Computed values

Compound & Space group & Case & experiment & Functional & Remark & Result \\
\hline
Nb6AlGa & Amm2, no. 38 & - & - & LAK & - & electronic DOS in a window of about ±0.2 eV centered on the Fermi energy 0.490 states/eV per atom \\
KLaHf2O6 & P4/mmm, no. 123 & - & - & PBEsol & - & formation energy from the elements -3.40 eV/atom \\
Rb2NaP & P63/mmc, no. 194 & - & - & B1WC & - & computed minimum direct band gap 1.084 eV \\
RaSr2Pb6As6 & P-31m, no. 162 & - & - & r²SCAN & - & cell volume per atom 32.0 Å3/atom \\
ZrSnSe4 & - & nanosheet, -1% biaxial strain in its plane & - & r²SCAN & - & electronic DOS in a window of about ±0.2 eV centered on the Fermi energy 0.138 states/eV per atom; total energy per atom referenced to zero strain 2.189 meV/atom; average in-plane stress σ2D (+ tensile, − compressive) -0.797 N/m \\
Ba2PbSn2O7 & I4/mmm, no. 139 & at 10 GPa & - & PBEsol & - & cell volume per atom 14.1 Å3/atom \\
CrFe4Rh & F-43m, no. 216 & +2.25% biaxial strain in the (001) plane & - & vdW-DF2 & doubtful & computed band gap 0.00 eV \\
Rb5RhTeO2 & P4/mmm, no. 123 & - & - & PBEsol & - & compression modulus 21 GPa \\
CsAg2CdF5 & Immm, no. 71 & - & - & r²SCAN & - & calculated density 5.823 g/cc; average nearest-neighbour interatomic distance 2.339 angstrom; cell parameter a 4.408 angstrom; lattice constant b 6.322 angstrom; unit cell dimension c 11.38 angstrom; mean Ag-site bond distance (CN = 7) 2.612 angstrom \\
Ga2AlP2As & I4/mmm & on the lattice of In2AlP2As & - & N12-SX & - & computed band gap 0.00 eV \\
Ni6SiGe & R-3m, no. 166 & +1.5% uniaxial strain along [0001] & - & r²SCAN & - & electronic DOS in a window of about ±0.4 eV centered on the Fermi energy 0.635 states/eV per atom; total energy per atom referenced to zero strain 2.358 meV/atom; σ (uniaxial, tension positive) 4.720 GPa \\
pyrite-type TiO2 & - & - & TiO2 (phase not stated): band gap 3.15 eV (approximate) & evGW@r2SCAN & - & computed band gap 2.98 eV \\
LaY3Hf4O14 & R-3m, no. 166 & - & - & TPSSh & - & computed minimum direct band gap 4.630 eV \\
BaSrCrNbO6 & F-43m & spins alternating (001) planes & - & PBEsol & - & largest local magnetic moment (spin contribution) 2.527 Bohr magnetons; total energy with respect to the ferromagnetically initialized calculation -85.99 meV per Cr atom \\
La4RhAu2In & R-3m, no. 166 & - & - & rMS-RPBEl & doubtful: it includes the strain energy of another functional's geometry & formation energy from the elements -0.72 eV/atom \\
SrAu3Pb & P4/nmm, no. 129 & on the lattice of SrAu3Ge & - & PBEsol & - & electronic DOS in a window of about ±0.2 eV centered on the Fermi energy 0.423 states/eV per atom \\
ZrVS2Se2 & P-3m1, no. 164 & - & - & LDA & - & spin polarization ratio near the Fermi energy 33.14 %; largest local magnetic moment (spin contribution) 0.935 Bohr magnetons \\
Pd8In2SnPbSb4 & Cmmm & - & - & r²SCAN & - & cell volume per atom 20.7 Å3/atom \\
Mg3Y2O6 & R3m, no. 160 & - & - & PBEsol & - & formation energy from the elements -3.02 eV/atom \\
Hg2Zn3S5 & R3m & - & - & PET-OMAD-S (machine-learned potential) & - & formation energy from the elements -0.54 eV/atom \\
CsLiZnTe2 & I-4m2 & - & - & WC & without LO-TO splitting & highest optical phonon frequency at Γ 339 cm^-1 \\
IrO3 & R-3c, no. 167 & +1% biaxial strain in the (11-20) plane & - & MACE-MPA-0 (machine-learned potential) & - & total energy per atom referenced to zero strain 1.598 meV/atom; ⟨σ∥⟩ (tension positive) 2.212 GPa \\
GaBr2 & C2/m, no. 12 & at 6 GPa & GaBr2 (phase not stated) at ambient pressure: density 3.46 g/cm³ & r2SCAN+rVV10 & - & cell parameter a 9.183 angstrom; lattice constant b 6.650 angstrom; unit cell dimension c 5.203 angstrom; calculated density 4.927 g/cc; average nearest-neighbour interatomic distance 2.332 angstrom; minimum first-shell coordination distance d_min of Br 2.288 angstrom \\
Zn6STe5 & P3m1, no. 156 & - & - & PBEsol & - & formation energy from the elements -0.42 eV/atom \\
SrZn2Sb2 & P-3m1, no. 164 & +2.4% uniaxial strain along [1-100], other dimensions held & - & r²SCAN & - & electronic DOS in a window of about ±0.2 eV centered on the Fermi energy 0.031 states/eV per atom; total energy per atom referenced to zero strain 4.064 meV/atom; σ (uniaxial, tension positive) 2.151 GPa \\
Hf8Mo & I4/mmm, no. 139 & - & - & PBEsol & - & electronic DOS in a window of about ±0.2 eV centered on the Fermi energy 1.502 states/eV per atom \\
Na2CuSnCl6 & R3 & at 0.5 GPa & - & PBEsol & - & cell volume per atom 23.1 Å3/atom \\
Zr5IrGa2 & I4/mmm, no. 139 & - & - & PBEsol & - & cell volume per atom 18.6 Å3/atom \\
NaBaHgSb & F-43m, no. 216 & - & - & PBEsol & doubtful & directional harmonic mean hole mass ⟨1/mh*⟩⁻¹ 1.387 mₑ \\
ZrIn3 & I4/mmm & - & - & r²SCAN & - & electronic DOS in a window of about ±0.2 eV centered on the Fermi energy 0.331 states/eV per atom; average Fermi velocity 6.863 10⁵ m/s; Voigt–Reuss–Hill shear modulus 53.88 GPa; Young's modulus (Voigt–Reuss–Hill average) 133.5 GPa; stiffness matrix element C11 144.9 GPa; stiffness matrix element C12 77.73 GPa \\
BaYCu2Pb2 & P-3m1, no. 164 & - & - & LDA & - & formation energy from the elements -0.44 eV/atom \\
Cs2MgBr2Cl2 & I4/mmm, no. 139 & - & - & r²SCAN & - & directional harmonic mean hole mass ⟨1/mh*⟩⁻¹ 1.951 mₑ \\